First-principles data

compound; symmetry; experiment; method; result
Pt2P2S3; C2/c; -; r²SCAN; "crystal density 6.48 g cm⁻³; energy above the lowest-energy combination of other phases 38 meV/atom; cohesive energy (E_coh) 4.37 eV/atom"
CdIn2SiTe4; I-42m; -; r²SCAN; "crystal density 5.73 g cm⁻³; energy above the lowest-energy combination of other phases 185 meV/atom; cohesive energy (E_coh) 2.72 eV/atom"
tetragonal MgTiN2; I-42d; -; r2SCAN+rVV10; "crystal density 3.35 g cm⁻³; energy above the lowest-energy combination of other phases 149 meV/atom; cohesive energy (E_coh) 5.56 eV/atom"
trigonal SiC; P-3m1; "SiC (6H, P63mc): density = 3.21 g/cm³; SiC (phase not stated): cohesive energy = 1180 kJ/mol"; r²SCAN; "crystal density 3.15 g cm⁻³; energy above the lowest-energy combination of other phases 134 meV/atom; cohesive energy (E_coh) 6.31 eV/atom"
monoclinic PbSn2GeTe4; Cm; -; r2SCAN+rVV10; "crystal density 6.78 g cm⁻³; energy above the lowest-energy combination of other phases 18 meV/atom; cohesive energy (E_coh) 3.28 eV/atom"
monoclinic ScHf3S6; C2/m; -; r2SCAN+rVV10; "crystal density 6.45 g cm⁻³; energy above the lowest-energy combination of other phases 1 meV/atom; cohesive energy (E_coh) 6.18 eV/atom; D(E_F) 0.42 per eV per atom"
monoclinic ordered MgHf0.5Zr1.5N3; C2/m; -; r²SCAN; "crystal density 7.02 g cm⁻³; energy above the lowest-energy combination of other phases 45 meV/atom; cohesive energy (E_coh) 6.36 eV/atom; D(E_F) 0.22 per eV per atom"
LiThAgAs2; P3m1; -; r²SCAN; "crystal density 7.33 g cm⁻³; energy above the lowest-energy combination of other phases -4 meV/atom; cohesive energy (E_coh) 4.20 eV/atom"
Fe2TeO6; P42/mnm; -; r2SCAN+U; "crystal density 5.72 g cm⁻³; energy above the lowest-energy combination of other phases -97 meV/atom"
triclinic CaTi4O8; P-1; -; r2SCAN+U; "crystal density 3.45 g cm⁻³; energy above the lowest-energy combination of other phases 76 meV/atom"
monoclinic Rb2HgZn2GeTe6; P21; -; r2SCAN+rVV10; "crystal density 5.41 g cm⁻³; energy above the lowest-energy combination of other phases 105 meV/atom; cohesive energy (E_coh) 2.57 eV/atom"
rhombohedral HfGeCl6; R3; -; r²SCAN; "crystal density 3.36 g cm⁻³; energy above the lowest-energy combination of other phases 3 meV/atom; cohesive energy (E_coh) 3.91 eV/atom"